When AgCu2F6 (P2_1/c, monoclinic) is calculated with r2SCAN and HSE06, the total (electronic + ionic) dielectric constant is 6.